Calculations on a Ga atom (bonded to 4 O; 3.27 Å from the defect) at an O vacancy holding one H (charge +1; as H on metal; the missing O was bonded to 3 Ga; nearest metals Ga at 1.8 Å, Ga at 2.1 Å, Ga at 2.4 Å, Ga at 3.2 Å and Ga at 3.5 Å) in amorphous-phase Ga2O3 with LAK on r2SCAN geometries (remark: such values missed their lab check; a learned potential made the glass; the sign means little, as η is near 1) yield a quadrupole interaction constant C_Q of the ⁷¹Ga nucleus of -18.1 MHz.
Calculations on a Ga atom (bonded to 6 O; 3.66 Å from the defect) at an O vacancy (charge 0; the missing O was bonded to 3 Ga; nearest metals Ga at 1.4 Å, Ga at 1.6 Å, Ga at 2.0 Å, Ga at 2.8 Å and Zn at 3.1 Å) in Ga-Zn-O in the amorphous phase (Ga:Zn at. ratio 5:1) with LAK on r2SCAN geometries (remark: such values missed their lab check; a learned potential made the glass) yield a quadrupole interaction constant C_Q of the ⁷¹Ga nucleus of 21.4 MHz.
With HSE06 on r2SCAN geometries, we obtain for a Ga atom (bonded to 4 O at 1.80 to 1.90 Å) (the 2nd highest in coupling of 5 such) in amorphous In-Ga oxide (In:Ga = 1:2) (defect-free, quenched sample 6) (remark: such values missed their lab check; a learned potential made the glass) a quadrupole interaction constant C_Q of the ⁷¹Ga nucleus of 20.7 MHz.
Calculations on a Ga atom (bonded to 4 O; 2.99 Å from the defect) at an O vacancy with one H 2.2 Å away (charge -1; as H on metal; the missing O was bonded to 2 Ga and 2 Zn; the metals nearest to the vacant site are Ga at 1.4 Å, Ga at 1.6 Å, Zn at 2.1 Å, Zn at 2.6 Å and Zn at 2.7 Å) in amorphous Ga-Zn oxide (Ga:Zn = 1:1) with LAK on r2SCAN geometries (remark: such values missed their lab check; a learned potential made the glass; metals trap two of the electrons) yield a quadrupole interaction constant C_Q of the ⁷¹Ga nucleus of -18.2 MHz.
Calculations on a Ga atom (bonded to 4 O; 2.83 Å from the defect) at interstitial H (charge -1; as a hydroxyl; nearest metals Ga at 2.3 Å, Ga at 2.6 Å, In at 2.7 Å, Ga at 2.8 Å and Ga at 3.1 Å) in In-Ga-O in the amorphous phase (In:Ga at. ratio 1:5) with r2SCAN (remark: such values missed their lab check; a learned potential made the glass; metals trap two of the electrons, and in HSE06 such forms are almost never as stable as charge +1) yield a quadrupole interaction constant C_Q of the ⁷¹Ga nucleus of 7.3 MHz and a quadrupolar asymmetry of 0.86.
With HSE06 on r2SCAN geometries, we obtain for a Ga atom (bonded to 4 O at 1.85 to 1.90 Å) in amorphous oxide with a metal composition of In:Ga:Zn = 1:4:1 (defect-free, quenched sample 5) (remark: such values missed their lab check; a learned potential made the glass; the sign means little, as η is near 1) a quadrupole interaction constant C_Q of the ⁷¹Ga nucleus of 13.6 MHz.
With HSE06 on r2SCAN geometries, we obtain for a Ga atom (bonded to 4 O; 2.69 Å from the defect) at interstitial H (charge -1; as a hydroxyl; nearest metals Ga at 2.4 Å, Ga at 2.4 Å, Ga at 2.7 Å, Zn at 2.8 Å and Ga at 3.1 Å) in amorphous Ga-Zn oxide (Ga:Zn = 2:1) (remark: such values missed their lab check; a learned potential made the glass; metals trap two of the electrons; includes a lasting rearrangement of the glass) a quadrupole interaction constant C_Q of the ⁷¹Ga nucleus of 9.7 MHz.
Calculations on a Ga atom (with a share of the trapped electrons; neighbours O at 1.89, 1.91 and 2.01 Å; nearest metal Ga at 2.60 Å; 1.58 Å from the defect) at an O vacancy with one H 2.1 Å away (charge -1; as H on metal; the missing O was bonded to 1 In and 2 Ga; the metals nearest to the vacant site are Ga at 1.6 Å, Ga at 1.6 Å, In at 2.3 Å, Ga at 3.5 Å and Ga at 3.8 Å) in amorphous oxide with a metal composition of In:Ga:Zn = 2:3:1 with HSE06 on r2SCAN geometries (remark: such values missed their lab check; a learned potential made the glass; metals trap two of the electrons, and in HSE06 such forms are almost never as stable as charge +1) yield a quadrupole interaction constant C_Q of the ⁷¹Ga nucleus of -22.9 MHz and a quadrupolar asymmetry of 0.82.